Calculated properties

formula & space group & case & functional & remark & result \\
\hline
hafnium orthosilicate (HfSiO$_4$) & I4$_1$/amd & pair made of an oxygen-site vacancy and hydrogen at an interstitial site, charge +1, atom: Si with 1 H at 1.52 Å and 3 O at 1.61 Å, 1.5 Å from the defect & HSE06 ΔSCF on r2SCAN geometries & such values missed their lab check; the H fills the vacancy; the frozen core may make Si's shifts 10 to 20% too large & ΔE$_B$(Si 2p) relative to the perfect crystal 0.45 eV \\
Si(111) with a monolayer of H (one on each outermost Si atom) & - & etch step (*Si)3Si(OH) + H2O(g) + NH3(g) → (*Si)2Si(OH)2 + *SiH + NH3(g) (H2O breaking the Si-Si back bond, with NH3 as the proton's relay), supercell cross-section 1.15 nm² & r2SCAN+rVV10 & its k-points omit Γ, so the gap may be too wide; the saddle covers only part of the step & calculated thin-slab bandgap (transition state, surface states included) 1.41 eV \\
elementary step Si$_2$H$_6$(ads) → SiH$_3$SiH$_2$(ads) + H(ads) on PF$_3$-precovered (2.9 nm⁻²) δ-Ni$_2$Si(100) with Ni termination, indexed in the b < a < c setting & - & cell cross-section 1.05 nm^2 & harmonic transition-state theory on RPBE//rev-vdW-DF2 & the layer rearranges into a higher form than its reference, and a lower one may exist; it may split as it lands & log10 of the forward rate constant in s⁻¹ at 200 °C 13.0; log10 of the forward rate constant in s⁻¹ at 300 °C 13.0; log10 of the forward rate constant in s⁻¹ at 400 °C 13.0 \\
amorphous In-Ga-Zn-O (In:Ga:Zn = 2:1:3) & - & In atom (bonded to 5 O; to 6 O without the defect; 2.49 Å from the defect) at an O vacancy with one H 3.7 Å away (charge +1; as H on metal; the missing O was bonded to 3 In and 2 Zn; the metals nearest to the vacant site are Zn at 2.2 Å, In at 2.2 Å, In at 2.3 Å, In at 2.5 Å and Zn at 2.5 Å) & r2SCAN meta-GGA & such values missed their lab check, which had only other elements; a learned potential made the glass & QCC C_Q for In-115 -221 MHz; quadrupolar asymmetry parameter η$_Q$ 0.55 \\